[r2SCAN] tetragonal BaOSb2Sr3 (I4mm): crystal density = 4.88 g/cm³, atomisation energy per atom = 4.04 eV atom⁻¹
[r2SCAN] alpha-quartz GeO2: crystal density = 4.26 g/cm³, E_hull (compound itself excluded from the hull) = 58 meV/atom, atomisation energy per atom = 4.95 eV atom⁻¹; vs lab value: density = 4.28 g/cm³ (hexagonal quartz-like), cohesive energy = 4.9094 eV per atom (hexagonal, 0 K)